Simulation summary

One impact of a neutral 15 eV He atom on bare W(100) slab (incident along the normal, on a line that passes 0.35 Å from W 1.5 Å below the top and 1.87 Å from W 3.1 Å below the top, slab at 0 K, at the moment of the greatest force on the projectile) was studied in r²SCAN (remark: not checked against measurements; one trajectory, not a mean), where its relative potential energy (reference: substrate at rest, projectile far from the surface) equals 13.19 eV. Within rev-vdW-DF2//r2SCAN+rVV10, HCl adsorbed on the clean InAs(110) surface (molecular adsorbate, areal density 0.64 nm⁻²) (remark: the same calculation in r2SCAN+rVV10 missed its lab check) is found to have a ΔE_ads (negative means binding) of -0.48 eV. Within r2SCAN+rVV10, a regular Hf-O bond near the interface of orthorhombic Hf0.5Zr0.5O2(100) on amorphous SiO2 (0.2 Å into the orthorhombic Hf0.5Zr0.5O2 from interface 1, total charge 0, reaction: among the atoms of Hf-O + H2O, a step that breaks Hf-O, O-Si and O-H and forms O-H) (remark: one path at one site in one model; a more direct path may be much lower; not checked against measurements) is found to have a saddle-point energy relative to the neutral site and H₂O at infinite separation of -0.28 eV. The reaction [C4H12NSi]* + Ru(acac)2(CO)2 → [C4H12NSi]Ru(acac)2(CO)* + CO (Ru(acac)2(CO)2 = bis(acetylacetonato)dicarbonylruthenium) at a full inhibitor layer of bis(dimethylamino)dimethylsilane (bound by SiMe2(NMe2)2 + H* → SiC4H12N* + C2H7N; 2.1 per nm²), less one molecule per cell, on amorphous SiO2 with 4.1 OH per nm² (1.45 nm² cell) was studied in optB88-vdW//r2SCAN+rVV10 (remark: not checked against measurements; one patch of a glass that a learned potential made; the reference layer relaxed to a lower form; the slab has a lower form), where its transition-state energy relative to the separated reactants equals 0.91 eV, its activation barrier from the adsorbed state equals 2.45 eV, its reaction energy from the separated reactants to the adsorbed products equals 0.09 eV and its reaction energy from the separated reactants to the separated products equals 0.10 eV. The reaction Sn* + 4 F* + 3 Hacac(g) → Sn vacancy + SnF(acac)3(g) + 3 HF(g) at a top Sn atom (originally bonded to 5 O and 1 F) on fluorinated rutile SnO₂(110) surface with F coverage of 9.3 nm⁻² (periodic surface cell, 1.29 nm² in area) was studied in r2SCAN+rVV10 (remark: this method missed its lab check on which materials etch; sensitive to the slab's thickness), where its energy of the overall reaction per atom removed equals 5.60 eV. Within rev-vdW-DF2, SiHN(CH₃)₂* → N(CH₃)₂* + SiH* on Si-terminated NiSi₂(111) is found to have a N-Si separation at the saddle point for the dissociating bond of 2.60 Å, a magnitude of the imaginary vibrational wavenumber at the saddle point, slab kept rigid of 198 cm⁻¹, a total net Bader charge of the adsorbed species in the TS geometry of -0.50 e and an E_ZPE(TS) − E_ZPE(IS) of -0.05 eV. Within transition-state theory on r2SCAN+rVV10, methylsilane adsorbed on a-Si₂N₂O with NH₂, OH and NH surface densities of 1.7, 3.4 and 3.4 nm⁻² (1.18 nm² surface unit cell, gas-phase pressure of 10 Pa) (remark: not checked against measurements; one patch of a glass that a learned potential made; the slab has a lower form) is found to have a base-10 logarithm of the equilibrium fractional coverage of the intact adsorbate at 250 °C, without reactions of -7.8. The silicon-vacancy pair (Si(Hf)–V(O)) in monoclinic hafnium dioxide (P2₁/c) (charge +2, at a 3-fold site of O and a 4-fold site of O, C1 symmetry, atom: the defect's Si, with 4 O as neighbours) was studied in r²SCAN, where its largest wavenumber from the one-atom partial Hessian (rest of the lattice frozen) equals 596 cm⁻¹, its Einstein wavenumber along the intermediate principal axis (all other atoms fixed) equals 577 cm⁻¹ and its Einstein wavenumber along the softest principal axis (all other atoms fixed) equals 543 cm⁻¹. the gas-phase reaction Hf(nBu)Cl3 → HfHCl3 + C4H8 (C4H8: 1-butene) was studied in r2SCAN-D4//PBE0-D3(BJ) (remark: not checked against measurements; the saddle lies below the separated products), where its single-step barrier height in enthalpy at 298 K equals 111.3 kJ mol⁻¹. Within PBEsol + Boltzmann transport with a constant mean free path, In₉Ir₂Ba (P6/mmm) (crystal structure from r2SCAN) (remark: the same calculation in r2SCAN missed its lab check) is found to have a 1/(e·abs(mean R_H)) at 295 K of 0.604 ×10²² cm⁻³ and a 295 K Hall mobility per nm of MFP of 2.39 cm² V⁻¹ s⁻¹. An O atom (neighbours Zn at 1.83 Å (which has 3 O), Ga at 1.93 Å (5 O), In at 2.07 Å (5 O); 2.55 Å from the defect) at interstitial H (charge -1; as H on metal; nearest metals Zn at 1.7 Å, Ga at 1.8 Å, In at 2.6 Å, Ga at 3.2 Å and Zn at 3.2 Å) in amorphous In-Ga-Zn oxide (In:Ga:Zn = 3:1:2) was studied in HSE06 on r2SCAN geometries (remark: such values missed their lab check; a learned potential made the glass; usually not the lowest form at this charge), where its NQCC C_Q for ¹⁷O equals 4.06 MHz and its η_Q equals 0.23. Within DD-RSH-CAM, a ruthenium interstitial defect (Ruᵢ) in fluorite calcium fluoride (remark: a lower state may be missing; this method missed its lab check on levels) is found to have an emission FWHM at 300 K for hole capture in charge state +1 of 0.93 eV. Within LDA, an anatase TiO₂ supercell of 16 formula units with 1 Y and 1 Ta substituting for Ti (space group P1, lowest-energy configuration sampled, fully relaxed at zero pressure, a ≤ b in the parent anatase frame, single domain, strain held fixed, 0 K) (remark: the same calculation in r2SCAN+rVV10 missed its lab check; a very soft mode makes the permittivity uncertain along one axis; the cell is polar, so this may be a frozen ferroelectric's response) is found to have a mean zero-frequency dielectric permittivity ε(0) of 61.5, a zero-frequency relative permittivity along a of 109, a static dielectric tensor component ε_bb of 49.6 and a static ε_r along c of 25.4. The reaction O(surface) + F2(g) → 2 F(surface) + 1/2 O2(g) on initially bare amorphous InGaZnO4, after replacing 6.0 O per nm² by 2 F each (1.16 nm² cell) was studied in rev-vdW-DF2//r2SCAN+rVV10 (remark: not checked against measurements; one patch of a glass that a learned potential made), where its mean energy change of the reaction on going from zero to this coverage equals -4.53 eV. the reaction Ti(HI)N* → TiN* + HI* on N/Ti-terminated TiN(100) was studied in RPBE//rev-vdW-DF2 (remark: this method puts whole depositions too far uphill), where its energy change of the surface reaction, each species adsorbed on its own equals 0.50 eV. The reaction N-SiH2(NEt2)* + H → N-SiH(NEt2)* + H2 (hydrogen abstraction by a radical; following N-H* + SiH2(NEt2)2 → N-SiH2(NEt2)* + HNEt2; the grafted Si is bonded to one NH of the surface) on β-Si₃N₄(0001) terminated with 6.0 NH₂ and 6.0 NH groups per nm² (simulation box cross-sectional area: 1.50 nm2) was studied in HSE06-D3(BJ)//r2SCAN+rVV10 (remark: not checked against measurements), where its reaction energy from separated reactants to separated products equals -0.58 eV, its relative energy of the adsorbed product state before desorption (separated reactants = 0) equals -0.67 eV and its volatile by-product desorption energy equals 0.09 eV. the Cd–Re pair (neutral atoms, isolated) (collision treated classically, repulsive wall only, lowest state found, as a function of relative translational energy) was studied in scalar-relativistic PBE0 (remark: not checked against measurements), where its momentum transfer cross-section σ_mt at a collision energy of 100 eV equals 5.42 Å², its momentum transfer cross-section σ_mt at a collision energy of 300 eV equals 3.48 Å², its momentum transfer cross-section σ_mt at a collision energy of 1000 eV equals 2.03 Å² and its momentum transfer cross-section σ_mt at a collision energy of 3000 eV equals 1.15 Å². Within HISS, a complex of added H and an N dangling bond (two Si nearest neighbors) in the vicinity of the Si₂N₂O/Si(001) interface (in the amorphous Si₂N₂O, 4.7 Å away from interface 2) (remark: one site in one model; shallow levels aren't counted; a lower structure may be missing) is found to have a stable defect charge state q from VBM to CBM of Si of 0.00 e. Within r2SCAN+rVV10, B on Se's site in free-standing monolayer 2H-MoSe2 (remark: a lower bound, as the guest's own compounds aren't counted; not checked against measurements) is found to have a formation energy E_f of the neutral defect in the Mo-rich limit, relative to alpha-B of 2.42 eV and a formation energy E_f of the neutral defect in the Se-rich limit, relative to alpha-B of 3.44 eV. Within LAK, B2 MgAu (Pm-3m) (remark: not checked against measurements) is found to have a combined area of the spin-up and spin-down Fermi surfaces of 34.8 Å⁻², a Fermi velocity averaged over the Fermi surface of 14.8 ×10⁵ m/s and an electronic density of states at the Fermi energy, N(E_F) of 0.261 states/(eV atom). A C atom (in C4F2; bonded to C, and to N and 2 Ta of the surface) of reacted hexafluorobutadiene (split into C4F2 (on N and Ta) and 4 × F (on Ta)) on bare cubic TaN(100), distorted (coverage 0.65 per nm²) was studied in r2SCAN+rVV10 (remark: the thin slab distorts; the surface is metastable, as it has a lower form; other products may be lower), where its bond length d(C-C) equals 1.42 Å, its adsorbate–surface C–N bond length equals 1.47 Å, its min. C-Ta bond length (to surface) equals 2.16 Å, its maximum C–Ta bond distance to the substrate equals 2.31 Å and its height above the topmost non-hydrogen atom of the adsorbate-free surface equals 0.8 Å. Within HSE06, a Si dangling bond (backed by three Si) near the interface of Al-doped HfO2/SiO2 on Si(001) (0.7 Å into the Si from interface 1, the upper (001) face of Si against SiO2) (remark: one site in one model; this method failed its lab check) is found to have a vertical (Franck–Condon) transition level from charge state +1 to 0, above E_V of Si of 0.32 eV, a lattice relaxation energy following the vertical +1 → 0 transition of 0.30 eV and a mass-weighted structural difference between the equilibrium geometries in charge states +1 and 0 of 2.7 amu^½ Å. the gas-phase reaction SiCl3(CH2CH2CH3) + Si(NH2)4 → Si(NH2)3(NHSiCl2(CH2CH2CH3)) + HCl (second reactant: a molecular model of an amino group; surface modeled: silicon nitride) was studied in ωB97M-V//ωB97X-D3(BJ) (remark: not checked against measurements), where its 298 K enthalpy of the transition structure for elementary step 2 of 2 on the singlet PES relative to infinitely separated reactants equals -6.4 kJ mol⁻¹. an N vacancy near the interface of SiO2 on the polar faces of GaN (3.9 Å into the GaN from interface 1, the Ga face, (0001), of GaN against SiO2, at a site bonded to 4 Ga) was studied in HSE06 (remark: one site in one model), where its net spin magnetic moment in charge state -1 equals 0.00 Bohr magnetons and its minimum Ga–Ga distance across the vacancy (q = -1) equals 2.66 Å.